DFT results

* w-BN (P63mc), +1.5% shear strain between [11-20] and [0001]: non-SCC DFTB (tight binding) harmonic average of the effective mass of holes over crystal directions 0.800 m_0, E(ε) − E(0) 1.256 meV/atom, shearing stress (τ) 4.211 GPa
* zinc-blende carborundum: DFT-LDA harmonic average of the effective mass of holes over crystal directions 0.493 m_0 [lab value: hole mass 0.45 m_e (3C)]